PBEsol gives TaNbCo4 (No. 216) (no spin) an electronic density of states near the Fermi level (within about 0.2 eV) of 1.539 states/eV per atom and an energy relative to the ferromagnetically initialized state of 0.00 meV per Co atom. r2SCAN predicts that MgZnO2 (No. 8) (+2% biaxial strain in the (100) plane) has an orientationally averaged effective hole mass (harmonic average) of 1.179 m_0, a strain energy E_s of 5.655 meV/atom and an average of the two in-plane principal stresses (tension taken as positive) of 3.654 GPa. r2SCAN gives Al6P3As2Sb (No. 8) a cell volume per atom of 22.6 A^3/atom. GFN1-xTB (tight binding) gives GaIn5N6 (No. 156) (+2.4% uniaxial strain along [0001], other dimensions held) a strain energy E_s of 4.135 meV/atom and a stress along the uniaxial loading direction (positive for tension) of 3.294 GPa. MACE-MPA-0 (machine-learned potential) predicts that an isolated sheet of MoTe2 (molybdenum(IV) telluride) (+4.8% uniaxial strain along a shortest lattice vector, other dimensions held) (remark: without LO-TO splitting) has a highest optical phonon frequency at Γ of 257 cm^-1. PET-MAD-S 1.6 (machine-learned potential) predicts that SrPbCl4 (No. 166) has a G_VRH of 13.64 GPa, an E_VRH of 36.84 GPa, an elastic stiffness constant C11 of 58.31 GPa, an elastic stiffness constant C12 of 29.77 GPa, an elastic stiffness constant C13 of 34.96 GPa and an elastic stiffness constant C33 of 52.67 GPa. SevenNet-0 (machine-learned potential) gives Cs2Ge2Cl3Br3 (No. 8) (remark: without LO-TO splitting) a highest optical phonon frequency at Γ of 261 cm^-1. PBE gives BaCaZr2O6 (No. 123) an enthalpy of formation of -3.22 eV/atom.